Calculated properties

[rev-vdW-DF2] surface reaction O₂(ads) → 2 O(ads) on Rh(111) with 1.9 preadsorbed EtCp ligands per nm², lateral cell area: 1.57 nm²: length of the breaking O-O bond at the TS = 1.65 Å, modulus of the imaginary harmonic frequency of the transition structure on a rigid slab = 398 cm⁻¹, net charge on the adsorbate at the saddle point (Bader partitioning) = -0.99 e, ΔE_ZPE‡ for the forward reaction = -0.03 eV
[rev-vdW-DF2] elementary step O₂* → 2 O* on NiSi(111) with mixed Ni/Si termination (remark: it probably has a faster way to split): length of the breaking O-O bond at the TS = 1.56 Å, modulus of the imaginary harmonic frequency of the transition structure on a rigid slab = 96 cm⁻¹, net charge on the adsorbate at the saddle point (Bader partitioning) = -1.68 e, ΔE_ZPE‡ for the forward reaction = -0.03 eV